{"formula": "Ru", "sg": "P63/mmc", "case": "As on Ru's site", "xc": "r²SCAN", "Ω_rel (supercell size: 216 sites) [Å^3]": 1.4, "shortest defect–Ru distance [Å]": 2.67, "QTAIM charge of the As defect atom [e]": -0.16}
{"formula": "gaseous ReOBr⁻", "case": "doublet, anion of: bromooxorhenium", "xc": "ωB97M-V//ωB97X-D3(BJ)", "electronic energy of the quartet relative to the doublet [eV]": 0.16}
{"formula": "the Σ3 (22-1)/(001)[1-10] asymmetric tilt grain boundary in CsCl-type IrAl", "xc": "r²SCAN", "largest cavity radius, center to nearest nucleus [Å]": 2.11}
{"formula": "wurtzite zinc oxide", "sg": "P6_3mc", "case": "vacancy–Cu complex (V_Zn–Cu_Zn), charge +1, spin 2, about C1 symmetry, nucleus: O with 3 Zn at 1.90 to 1.91 Å, 3.77 Å from the atom with the most spin", "xc": "PBEsol on HSE06 geometries", "remark": "the ground state is unsure; sensitive to the k-mesh", "¹⁷O isotropic hyperfine coupling constant [MHz]": -1.27, "anisotropic ¹⁷O hyperfine coupling constant b (A∥ = a + 2b) [MHz]": -3.57, "nuclear quadrupole coupling constant of ¹⁷O [MHz]": 1.77, "integrated spin magnetization in the atom's Voronoi volume [electrons]": 0.117}
{"formula": "reaction between the adsorbates Ti(N(CH3)2)2Cl2 and AlCl2 that leaves Ti(N(CH3)2)2Cl and AlCl3 bound to the aluminum-terminated (110) face of gamma-TiAl", "xc": "optB88-vdW//rev-vdW-DF2", "remark": "the same calculation in rev-vdW-DF2 missed its lab check", "ΔE‡ from the separately adsorbed reactants [eV]": 0.45}
{"formula": "amorphous In-Ga-Zn-O (In:Ga:Zn = 4:2:3)", "case": "In atom (bonded to 6 O; 3.61 Å from the defect) at interstitial H (charge -1; as a hydroxyl; nearest metals Zn at 2.4 Å, Zn at 2.6 Å, Ga at 2.7 Å, In at 2.8 Å and In at 2.8 Å)", "xc": "r²SCAN", "remark": "such values missed their lab check, which had only other elements; a learned potential made the glass; metals trap two of the electrons, and in HSE06 such forms are almost never as stable as charge +1; the sign means little, as η is near 1", "¹¹⁵In nuclear quadrupole coupling constant (C_Q) [MHz]": 183, "ηQ": 0.99}
{"formula": "monoclinic hafnium oxide", "case": "Si replacing Hf (Si_Hf), at the chemical-potential limit giving the lowest formation energy, Δμ(Si) = 0 eV, Δμ(Hf) = -2.11 eV (elemental references)", "xc": "r2SCAN with HSE06 band edges", "remark": "not checked against measurements", "defect formation energy at mid-gap [eV]": 2.78}
{"formula": "electron-impact dissociative attachment of CF3CHF gas forming C2HF3 and F⁻", "case": "parent molecule: 1,2,2,2-tetrafluoroethyl radical", "xc": "PBE0-D3(BJ)//ωB97X-D3(BJ)", "remark": "not checked against measurements", "thermochemical threshold at 0 K [eV]": -0.28}
{"formula": "Mo(110) bearing 8.0 terrace O per nm²", "case": "etch step *MoO2 + *O → MoO3(g) (the Mo is an adatom, and takes O from the terrace), lateral cell area of 1.12 nm²", "xc": "rev-vdW-DF2//r2SCAN+rVV10", "remark": "not checked against measurements; a higher saddle may lie on the way; the saddle may be that of another motion", "Ea [eV]": 0.60, "Ea,rev (from the adsorbed products) [eV]": 0.25, "largest cumulative energy rise from any state to a later one on the reaction and desorption pathway [eV]": 5.12}
{"formula": "C-type yttrium oxide", "case": "O–O complex (O_i–O_i), net charge 0 e", "xc": "r²SCAN", "remark": "such values missed their lab check", "O 1s EB(defective) − EB(pristine) in the initial-state picture for an atom 3.7 Å from the defect centre [eV]": -0.08, "initial-state ΔEB(O 1s), defective minus perfect crystal, for a single atom 3.8 Å from the defect centre (lower signed value of 2 site types there) [eV]": -0.14, "initial-state ΔEB(O 1s) w.r.t. perfect crystal (one atom at r = 3.8 Å from defect center, higher-valued of 2 site types at this r) [eV]": 0.09, "O 1s EB(defective) − EB(pristine) in the initial-state picture for an atom 4.2 Å from the defect centre [eV]": -0.15, "O 1s EB(defective) − EB(pristine) in the initial-state picture for an atom 4.3 Å from the defect centre [eV]": -0.05}
{"formula": "wurtzite AlN with Sc on 33.3% of the cation sites, with the dopants confined to every second basal plane", "case": "stress-free, Al32Sc16N48 cell", "xc": "PBEsol", "stiffened longitudinal acoustic velocity along c [km s⁻¹]": 8.69}
{"formula": "thermal ALD of IrSi on Si-terminated IrSi(011) (axes b < a < c) from Ir(acac)3, then SiHCl3, then H2", "case": "doses: 10 Pa for 2 s then 100 Pa for 10 s then 100 Pa for 10 s, with 5 s purges, acac: acetylacetonate", "xc": "a mean-field microkinetic model on r2SCAN+rVV10//rev-vdW-DF2 (worse than guessing on published processes)", "remark": "this model missed its lab check; growth from the precursor alone may be false; the model has no sink for the precursor's carbon, so any that stays limits growth; some by-products' volatility is assumed; no growth of IrSi, with solid SiO2 favoured; that may be false, as this functional puts deposition too far uphill; not yet steady", "net Ir atom uptake per ALD cycle at 200 °C [atoms/nm²]": 0.019, "net Si atom uptake per ALD cycle at 200 °C [atoms/nm²]": 0.020}